When Ni₄PdIrZr₂Si₈ in Pm, monoclinic is calculated with DFT-PBEsol, the mean nearest-neighbour (NN) distance of palladium for a coordination number of 9 is 2.569 Å and the mean nearest-neighbour (NN) distance of iridium for a coordination number of 9 is 2.639 Å.